Computed values

DD-r²SCAN run on alpha-Al2O3 (space group R-3c, #167), pair made of lanthanum replacing aluminum and gallium replacing aluminum, in its lowest form at each charge (remark: its two charges lie on unlike sites or axes; not checked against measurements) finished: (1+/0) charge transition level above the VBM = 1.80 eV, dε(+1/0)/dP, referenced to the VBM = -5 meV/GPa, shift per unit pressure of the (+1/0) trap depth measured from the conduction band edge, EC − ET = 55 meV/GPa